Computed values

Crystal; Case; Functional; Remark; log10 of the forward rate coefficient in s⁻¹ at 200 °C; log10 of the forward rate coefficient in s⁻¹ at 300 °C; log10 of the forward rate coefficient in s⁻¹ at 400 °C
reaction RuCp2* → Ru(cyclo[CCHCHCHCH])(Cp)* + H* on Ru(0001) precovered with 7.5 H per nm²; 1.59 nm² surface supercell; harmonic transition-state theory on rev-vdW-DF2; "this method missed its lab check on clean surfaces' barriers; may be too fast, as any rise to the separated fragments isn't counted"; 11.8; 12.0; 12.1